DFT results

Within HSE06+D3(BJ), a two-dimensional structure of 1T-PdSe2 in P-3m1 (1 layer) is found to have a computed band gap of 1.1 eV. In the lab, PdSe2 (Pbca) shows a band gap of 1.37 eV (monolayer, indirect). Within r2SCAN meta-GGA, the (101) surface of CaRuAsF in P4/nmm (10.8 Å film) is found to have a computed band gap of 0.0 eV. rhombohedral CaGa2B2O7 in R-3c was studied in DD-PBE0, where its computed band gap equals 7.7 eV. tetragonal K2CdGeO4 in I-4 was studied in HSE06 hybrid DFT, where its computed band gap equals 4.1 eV. Within DFT (PBEsol), triclinic Ba8Zn3HgAs2P6 in P1 is found to have a computed band gap of 0.3 eV. A two-dimensional structure of tetragonal V2S in P4/nmm (3 layers) was studied in DFT-LDA, where its computed band gap equals 0.0 eV. Within HSE06 hybrid DFT, MgFeF4 in C2/c is found to have a computed band gap of 4.0 eV. Within HSE12, monoclinic HfW3Pd4Si4 in Pm is found to have a computed band gap of 0.0 eV. The (010) surface of Al4PAsSb2 in Cm (10.4 Å film) was studied in TASK, where its computed band gap equals 1.4 eV. Within v2-sregTM, a (001)-oriented surface of tetragonal CaMg4Au2 in P4_2/mnm (8.9 Å film) is found to have a computed band gap of 0.0 eV. Within HSE06 hybrid DFT, NiSbAs in Pmn21 is found to have a computed band gap of 0.0 eV. Within BEEF-vdW, a (11-20)-oriented surface of trigonal Ti2CoNi2Si4 in P3m1 (5.8 Å film) is found to have a computed band gap of 0.0 eV. tetragonal Ag8P in I4/mmm was studied in HSE06 hybrid DFT, where its computed band gap equals 0.0 eV. Within HSE06 hybrid DFT, the (110) surface of Fe4IrAl5 in P4/mmm (8.2 Å film) is found to have a computed band gap of 0.0 eV. A slab cut parallel to the (110) plane of Ru3Ir2NiAl2 (about 8 Å thick (on the ordered crystal's own axes), with Ti for the outermost Al) was studied in HSE06 hybrid DFT, where its computed band gap equals 0.0 eV. Within r2SCAN meta-GGA, YScZnIn in F-43m is found to have a computed band gap of 0.0 eV. Within HSE06 hybrid DFT, a (10-10)-oriented surface of hexagonal Ta2Co3Sn in P6_3/mmc (4.3 Å film) is found to have a computed band gap of 0.0 eV. Within HSE06 hybrid DFT, Ti6CoCu in I4/mmm is found to have a computed band gap of 0.0 eV. A (10-10)-oriented surface of hexagonal Y6MoSb2 in P-62m (7.0 Å film) was studied in BEEF-vdW, where its computed band gap equals 0.0 eV. orthorhombic HfNbTi2O8 in Cmmm was studied in PBEsol+DMFT, where its computed band gap equals 0.0 eV. Within HSE06 hybrid DFT, a (110)-oriented surface of tetragonal SrRhAuGa2 in P4/nmm (8.7 Å film) is found to have a computed band gap of 0.0 eV. Within PBE0-1/3, monoclinic Li4Si2TeSe4S in Cm is found to have a computed band gap of 4.2 eV. A (10-10)-oriented surface of hexagonal Sc6MnAs2 in P-62m (6.2 Å film) was studied in HISS, where its computed band gap equals 0.0 eV. Within r2SCAN meta-GGA, a (100) film of Ba2Cu2O3 (about 13 Å thick (on the ordered crystal's own axes), with Sr for the outermost Ba) is found to have a computed band gap of 1.9 eV.